{"formula": "VRuPdSi₃", "sg": "Pmm2", "case": "constrained to the VRuCoSi₃ lattice", "xc": "HSE03", "calculated band gap [eV]": 0.00}
{"formula": "tungsten diarsenide (WAs₂)", "sg": "Cmc2₁", "case": "ε_[001] = -1%, uniaxial", "xc": "HSE06", "calculated band gap [eV]": 0.00}
{"formula": "NaZnPbSb", "sg": "F4̄3m", "case": "constrained to the NaHgPbSb lattice", "xc": "HSE06", "calculated band gap [eV]": 0.00}
{"formula": "MgZnS₂", "sg": "R3m", "xc": "GW (G₀W₀@HSE06)", "calculated band gap [eV]": 4.31}